Computed values

We ran hybrid DFT (HSE06) on triclinic Rb₂₄Pb₇SnF₄₈ (P1̄, triclinic) and found that its calculated band gap is 2.19 eV.